First-principles data

Mn2PN4 (Fd-3m, no. 227) by r2SCAN meta-GGA → theoretical density 5.40 g/cm^3, energy relative to the most stable decomposition products 64 meV/atom, energy of cohesion 4.66 eV per atom, DOS at the Fermi level 0.31 per eV per atom
ThNCl (thorium nitride chloride) (P4/nmm, no. 129) by r2SCAN meta-GGA → elastic shear modulus 44.8 GPa, Young's modulus 115 GPa
NaLi2MgAlS4 (Cc, no. 9) by r²SCANh → computed bandgap energy 4.8 eV
KNd2NbO6 (C2/m) by HSE06 hybrid DFT → heat of formation -3.1 eV per atom
SmI2Br (C2/m, no. 12) by r²SCAN+rVV10 (remark: 4f levels left out) → computed bandgap energy 3.0 eV
Li2MnGe (F-43m) by r2SCAN meta-GGA → magnetic moment per atom 0.0 Bohr magnetons per atom
BaCl2F8 (I422, no. 97) by HSE06 hybrid DFT → computed bandgap energy 5.5 eV
LiMnGeF7 (Pnn2, no. 34) by r²SCAN+rVV10 → computed bandgap energy 2.7 eV